First-principles data

Crystal & Space group & Method & Electron effective mass [m_e] \\
\hline
KGeO$_6$I & P312 & TM & 0.56 \\